| Compound | Case | Functional | Remark | Result |
|---|---|---|---|---|
| the reaction MoO2F2* → MoO2F* + F* on Mo(110) | - | RPBE//rev-vdW-DF2 | this method puts whole depositions too far uphill | reaction energy (each species adsorbed separately) -0.16 eV |
| monoclinic HfO₂(-111) ALD starting surface with 2.3 terminal hydroxyls and 2.3 bridging hydroxyls (OH) per nm² | reaction O-H* + MoCl5 → O-MoCl4* + HCl (first ligand exchange), slab model with a 1.31 nm² lateral cell | rev-vdW-DF2//r2SCAN+rVV10 | not checked against measurements | reaction energy (from the separated reactants to the separated products, at the best site found) -2.01 eV |
| the reaction Al(CH3)2Cl* → Al(CH3)Cl* + CH3* on Al-terminated θ-CuAl2(001) | - | optB88-vdW//rev-vdW-DF2 | this method puts whole depositions too far uphill | reaction energy (each species adsorbed separately) -0.15 eV |
| bare Ru(0001) | reaction C3H7O* → C3H6O + H* at a full inhibitor layer of isopropanol (bound by iPrOH → C3H7O* + ½ H2; 3.8 per nm²), 1.57 nm² cell | rev-vdW-DF2//r2SCAN+rVV10 | r2SCAN+rVV10 missed its lab check on layers' densities and losses | reaction energy (to the adsorbed products) 0.20 eV; reaction energy (to the separated products) 0.92 eV; desorption energy of the gaseous product 0.72 eV |
| elementary step CHC(O)CH₂O* + O* → CHC(O)CHO* + OH* on Cu(111) | - | RPBE//rev-vdW-DF2 | not checked against measurements | reaction energy (each species adsorbed separately) -0.81 eV |
| reaction H2O* + O* → 2 OH* on Si-terminated tetragonal WSi2(112) | - | RPBE//rev-vdW-DF2 | not checked against measurements; the surface itself rearranges | reaction energy (each species adsorbed separately) -1.60 eV |
| amorphous MoO₃ slab with a surface OH density of 4.1 per nm², modeling the native oxide on molybdenum | reaction OH* + BuPO3H2 → O2P(OH)Bu* + H2O (BuPO3H2 = butylphosphonic acid), 1.46 nm² of surface per supercell | ωB97M-V//r2SCAN+rVV10 | not checked against measurements; one patch of a glass that a learned potential made; the path is probably at a poor site | reaction energy (from the separated reactants to the adsorbed products) -1.44 eV; reaction energy (from the separated reactants to the separated products) -0.30 eV; desorption energy of the gaseous product 1.14 eV |
| amorphous SiO₂ with 4.1 OH per 100 Å² of surface | reaction O-H* + Hf(MeCp)2Me(OMe) → O-Hf(MeCp)2(OMe)* + CH4 (Hf(MeCp)2Me(OMe) = methoxo(methyl)bis(methylcyclopentadienyl)hafnium) at a full inhibitor layer of acetic acid (bound by AcOH + OH* → C2H3O2* + H2O; 3.4 per nm²), 1.45 nm² of surface per supercell | ωB97M-V//r2SCAN+rVV10 | not checked against measurements; a spectator ligand has slipped on or left its metal; one patch of a glass that a learned potential made; the slab has a lower form | reaction energy (from the separated reactants to the adsorbed products) -1.04 eV; reaction energy (from the separated reactants to the separated products) -0.87 eV |
| Cu2O(100) with 5.6 bridging OH per nm² (a model of copper's native oxide) | reaction O-H* + MoOF4 → O-MoF4(OH)*, 1.43 nm² cell | optB88-vdW//r2SCAN+rVV10 | not checked against measurements | reaction energy (from the separated reactants to the adsorbed products, with the surface annealed) -1.31 eV |
| decomposition of chemisorbed or physisorbed CH₃C to surface-bound CH₂C and H on Al/Ir-terminated IrAl(110) | - | r2SCAN+rVV10//rev-vdW-DF2 | not checked against measurements | reaction energy (each species adsorbed separately) 0.01 eV |
| reaction O2* → 2 O* on Ir(111) precovered with 1.9 (MeCp) per nm² | slab area 1.61 × 10⁻¹⁴ cm² per cell | RPBE//rev-vdW-DF2 | not checked against measurements | reaction energy (each species adsorbed separately) -1.87 eV |
| monoclinic ZrO₂(-111), hydroxylated (4.5 bridging OH per nm²) | reaction O-H* + HfCl4 → O-HfCl3* + HCl at a full inhibitor layer of acetylacetone (enol) (bound by Hacac + OH* → C5H7O2* + H2O; 3.0 per nm²), less one molecule per cell,, 1.33 nm² of surface per supercell | optB88-vdW//r2SCAN+rVV10 | not checked against measurements; the reference layer relaxed to a lower form | reaction energy (from the separated reactants to the separated products) -1.15 eV |
| amorphous TiO₂ with 4.1 OH per 100 Å² of surface | reaction O-H* + Hf(NMe2)4 → O-Hf(NMe2)3* + HNMe2 (Hf(NMe2)4 = tetrakis(dimethylamido)hafnium) at a full inhibitor layer of aniline (bound by aniline + OH* → C6H6N* + H2O; 2.7 per nm²), less one molecule per cell,, 1.46 nm² of surface per supercell | optB88-vdW//r2SCAN+rVV10 | not checked against measurements; one patch of a glass that a learned potential made; the separated products may be too high | reaction energy (from the separated reactants to the separated products) -2.11 eV |
| Si₃H₈* + Cl* → SiH₃SiH₂SiH₂* + HCl* on Si-terminated tetragonal MoSi₂(112) | - | r2SCAN+rVV10//rev-vdW-DF2 | not checked against measurements | reaction energy (each species adsorbed separately) 0.61 eV |
| CHCHCCHCHC* → CHCCHCHC* + CH* on Co(0001) | - | optB88-vdW//rev-vdW-DF2 | not checked against measurements | reaction energy (each species adsorbed separately) -0.21 eV |
| WO(OH)* → WO₂* + H* on W(110) | - | rev-vdW-DF2 | this method puts whole depositions too far uphill | reaction energy (each species adsorbed separately) -0.73 eV |
| bare C54-TiSi2(001) | reaction MoCl5 → MoCl4* + Cl* at a full inhibitor layer of aniline (bound by aniline → C6H6N* + H*; 4.5 per nm²), 1.57 nm² cell | rev-vdW-DF2//r2SCAN+rVV10 | not checked against measurements; other bonds change too; the inhibitors move aside, over an unknown barrier; the slab has a lower form | reaction energy (from the separated reactants to the adsorbed products) -0.21 eV |
| amorphous Ta₂O₅ with 4.7 OH per 100 Å² of surface | reaction [C4H9S]* + Ru(tmm)(CO)3 → [C4H9S]Ru(tmm)(CO)2* + CO (Ru(tmm)(CO)3 = tricarbonyl(trimethylenemethane)ruthenium) at a full inhibitor layer of butanethiol (bound by BuSH + OH* → C4H9S* + H2O; 3.1 per nm²), less one molecule per cell,, 1.27 nm² of surface per supercell | r2SCAN+rVV10 | not checked against measurements; one patch of a glass that a learned potential made; the slab has a lower form | reaction energy (from the separated reactants to the adsorbed products) 0.59 eV; reaction energy (from the separated reactants to the separated products) 0.75 eV |
| the reaction CHC* → C2* + H* on Rh(211) | - | optB88-vdW//rev-vdW-DF2 | not checked against measurements | reaction energy (each species adsorbed separately) 0.44 eV |
| elementary step C₂H₆* → C₂H₅* + H* on the Ni-terminated (100) surface of δ-Ni₂Si (axes b < a < c) | - | optB88-vdW//rev-vdW-DF2 | not checked against measurements | reaction energy (each species adsorbed separately) 0.36 eV |
| otherwise bare Si₀.₅Ge₀.₅(001)-2×1 surface, biaxially strained by −2.0% to match the in-plane lattice of Si | reaction GeH2* → GeH* + H* (decomposition of an adsorbed fragment; the group's H moves to a surface Ge atom that is bonded to its site) bridging neighbouring atoms of two dimers in one row (Si and Si), slab model with a 2.36 nm² lateral cell | r2SCAN+rVV10 | not checked against measurements; one random arrangement of the alloy | reaction energy (to the product, at the best site found) -0.44 eV |
| the reaction Ru(tmm)(CO)* → Ru(tmm)* + CO* on Ru/Si-terminated CsCl-type RuSi(110) | tmm: trimethylenemethane | RPBE//rev-vdW-DF2 | this method puts whole depositions too far uphill | reaction energy (each species adsorbed separately) 0.17 eV |
| the reaction CH2N* → HCN* + H* on Si-terminated PtSi(011) (axes b < a < c) | - | r2SCAN+rVV10//rev-vdW-DF2 | not checked against measurements | reaction energy (each species adsorbed separately) 0.00 eV |
| the reaction CHCHCC* → CHCHC* + C* on Mo/N-terminated β-Mo2N(001) | - | RPBE//rev-vdW-DF2 | not checked against measurements | reaction energy (each species adsorbed separately) -0.31 eV |
| 7 at.% F-doped silica glass (SiOF) modeled as Si₃₆F₈O₆₈ | reaction Si-F + HBr → Si-Br + HF of one molecule with one Si-F bond, local environment of one 1.58 Å bond selected for low product-state energy: target Si linked to 1 F and 3 O, outgoing F to 1 Si | r2SCAN on r2SCAN+rVV10 geometries | the same calculation in r2SCAN+rVV10 missed its lab check on reaction energies; the glass is a bond-switching model | reaction energy (from the free gas and the empty glass, with the by-product removed to the gas, negative if favourable) 0.63 eV |
| the reaction cyclo[CH(SiH3)CHCHCHCH]* → (Cp)* + SiH3* on Si-terminated Mo3Si(110) | - | optB88-vdW//rev-vdW-DF2 | not checked against measurements | reaction energy (each species adsorbed separately) 0.04 eV |
| elementary step SiH₃Br* + * → SiH₃* + Br* on NbSi₂(10-12) with Si termination | - | RPBE//rev-vdW-DF2 | not checked against measurements | reaction energy (each species adsorbed separately) -0.64 eV |
| CHNC(CH₃)NC(a) → CH₃C(N)NC(a) + CH(a), CoAl(110), Al/Co termination | - | optB88-vdW//rev-vdW-DF2 | not checked against measurements; the program warned about an electronic state | reaction energy (each species adsorbed separately) -0.59 eV |
| organosilicate glass (SiCOH) with one methyl group to each Si (modelled as Si22C22O33H66) | reaction Si-CH3 + H2O → Si-OH + CH4 of one molecule with one Si-CH3 bond, at one 1.84 Å bond picked as typical, with the attacked Si bonded to 3 O and 1 C, and the leaving C to 3 H and 1 Si at angles of 109°, 111° and 113° to the bond | PBE0-D3(BJ) on r2SCAN+rVV10 geometries | the same calculation in r2SCAN+rVV10 missed its lab check on reaction energies; the glass is a bond-switching model | reaction energy (from the free gas and the empty glass, with the by-product removed to the gas, negative if favourable) -1.08 eV |
| β-Si3N4(0001) with 6.0 OH and 6.0 NH per nm², carrying the product of Mo(CO)6 → Mo(CO)5* + CO | reaction Mo(CO)5* + H2 → Mo(CO)4(H2)* + CO, 1.50 nm² cell | rev-vdW-DF2//r2SCAN+rVV10 | not checked against measurements; the slab has a lower form | reaction energy (from the separated reactants to the adsorbed products) 0.84 eV; reaction energy (from the separated reactants to the separated products) 1.02 eV; desorption energy of the gaseous product 0.19 eV |
| decomposition of chemisorbed or physisorbed CH₃C(CH)NCHCHNC(CH₂)CH₃ to surface-bound CH₃C(CH)NCHCHNC(CH)CH₃ and H on Al/Ni-terminated NiAl(110) | - | RPBE//rev-vdW-DF2 | not checked against measurements | reaction energy (each species adsorbed separately) -0.30 eV |
| Si-rich a-SiN:H with 13 at.% H (Si₅₂N₅₆H₁₆ model) | reaction Si-N + H2 → Si-H + H-N of one molecule with one Si-N bond, for cleavage of one 1.85 Å bond selected for a low transition-state energy, where the attacked Si has 4 N neighbors and the departing N has 3 Si neighbors, with angles of 110° and 131° to the bond at that N | PBE0-D3(BJ) on r2SCAN+rVV10 geometries | the same calculation in r2SCAN+rVV10 missed its lab check on reaction energies; the glass is a bond-switching model | reaction energy (from the free gas and the empty glass, negative if favourable) -0.67 eV |